First-principles data

Al₂Cs₂N₂S (space group No. 12) | DFT-LDA | electron band mass: 0.48 m_0
CdPb₄STe₄ (space group No. 166), -0.8% isotropic strain within the (0001) plane | GGA-PBEsol | strain energy: 0.808 meV per atom | ⟨σ∥⟩ (tension positive): -0.536 GPa